- Y5AgCdBi (space group Fmmm, no. 69), neutral missing bismuth atom, Bi-rich chemical potentials: r²SCAN formation energy E_f 3.9 eV
- Y5SiS4 (space group I4/m, no. 87), neutral missing sulfur atom, S-rich chemical potentials: r²SCAN formation energy E_f 4.8 eV
- Te2O5 (space group P21, no. 4), neutral missing oxygen atom, O-rich chemical potentials: r²SCAN formation energy E_f 1.1 eV
- Sr2NiO4 (space group I4/mmm, no. 139), neutral missing oxygen atom, O-rich chemical potentials: r²SCAN+U formation energy E_f 0.3 eV
- La2Y3TaWO12 (space group C2, no. 5), neutral missing tungsten atom, W-rich chemical potentials: r²SCAN formation energy E_f 1.7 eV
- Al7C3N3 (space group P63mc, no. 186), neutral missing nitrogen atom, N-rich chemical potentials: r²SCAN formation energy E_f 4.4 eV
- Sr4LaBiSe4 (space group I4/m, no. 87), neutral missing selenium atom, Se-rich chemical potentials: r²SCAN formation energy E_f 5.1 eV
- Ba4PoS3 (space group C2/m, no. 12), neutral missing sulfur atom, S-rich chemical potentials: r²SCAN+rVV10 formation energy E_f 4.8 eV
- Hf3Pt2CuInSn2 (space group P3m1, no. 156), neutral missing copper atom, Cu-rich chemical potentials: r²SCAN formation energy E_f 2.2 eV
- NiTi17N18 (space group P4/mmm, no. 123), neutral missing nitrogen atom, N-rich chemical potentials: r²SCAN formation energy E_f 1.8 eV
- CsBa7Ir12O36(O2) (space group P1, no. 1), neutral missing oxygen atom, O-rich chemical potentials: r²SCAN formation energy E_f 0.1 eV
- FeGaN2 (space group I-42d, no. 122), neutral missing gallium atom, Ga-rich chemical potentials: r²SCAN formation energy E_f 5.8 eV
- AgCuIn2Te2Se2 (space group C2, no. 5), neutral missing tellurium atom, Te-rich chemical potentials: r²SCAN+rVV10 formation energy E_f 1.8 eV
- AlTiGeO4(AsO4) (space group P31), neutral O vacancy, O-rich: HSE formation energy E_f 2.9 eV
- RbTaMoSe4 (space group Pmm2, no. 25), neutral missing selenium atom, Se-rich chemical potentials: r²SCAN+rVV10 formation energy E_f 3.2 eV
- Sc9Ti3N13 (space group R3, no. 146), neutral missing nitrogen atom, N-rich chemical potentials: r²SCAN formation energy E_f 2.7 eV
- Hg3Mo8Se16 (space group P-3m1, no. 164), neutral missing selenium atom, Se-rich chemical potentials: r²SCAN+rVV10 formation energy E_f 3.0 eV
- NiAs2O6 (space group P-31m, no. 162), neutral missing oxygen atom, O-rich chemical potentials: r²SCAN formation energy E_f 3.9 eV
- Pd2PtSe3 (space group P42/mbc, no. 135), neutral missing selenium atom, Se-rich chemical potentials: r²SCAN formation energy E_f 3.1 eV
- Zr36Cd18N19 (space group Amm2, no. 38), neutral missing nitrogen atom, N-rich chemical potentials: r²SCAN formation energy E_f 1.4 eV
- Sr3MoO6 (space group R-3, no. 148), neutral missing oxygen atom, O-rich chemical potentials: r²SCAN formation energy E_f 5.2 eV
- Cs2AgSbTe4 (space group Fddd), neutral Ag vacancy, Ag-rich: r²SCAN formation energy E_f 0.8 eV
- Ca3AgAlAs2Se2 (space group Cc, no. 9), neutral missing selenium atom, Se-rich chemical potentials: HSE formation energy E_f 3.0 eV
- Li2ScHfN3 (space group P21/c, no. 14), neutral missing nitrogen atom, N-rich chemical potentials: r²SCAN formation energy E_f 4.3 eV